{"compound": "amorphous InGaZnO_x (In/Ga/Zn molar ratio 4/2/3)", "system": "In atom (neighbours O at 2.14, 2.16, 2.17, 2.21, 2.24 and 2.33 Å; nearest metal Zn at 3.15 Å; 2.84 Å from the defect) at interstitial H (charge 0; as H on metal; nearest metals Zn at 1.8 Å, Ga at 2.6 Å, Zn at 2.8 Å, In at 2.8 Å and In at 3.1 Å)", "method": "r²SCAN", "remark": "a learned potential made the glass; the structure isn't a minimum in HSE06; this method's Ga and In couplings were 30 to 70% too small in two measured radicals; the isotropic part lacks core polarization; this form is never the stable one in HSE06", "isotropic ¹¹⁵In HFCC [MHz]": -43.7, "¹¹⁵In hyperfine coupling tensor principal component (smallest in magnitude) [MHz]": -42.8, "middle eigenvalue of the In-115 hyperfine matrix (ordered by magnitude) [MHz]": -43.7, "principal ¹¹⁵In hyperfine coupling constant of greatest magnitude [MHz]": -44.6}
{"compound": "the gas-phase dissociation Se(iPr)2⁻ (in loosely held pieces) → Se(iPr)⁻ + iPr", "method": "ωB97M-V//ωB97X-D3(BJ)", "remark": "not checked against measurements; the ion is at best metastable", "energy of dissociation at 0 K [eV]": 0.24}